First-principles data

We ran DFT-PBEsol on the (100) surface of BaTiRhP2 [I-4m2] (5.9 Å film) and found that its mean nearest-neighbor separation is 2.524 angstrom, its separation of the film's two opposite outermost atomic planes is 4.287 angstrom and its shortest nearest-neighbor distance is 2.286 angstrom.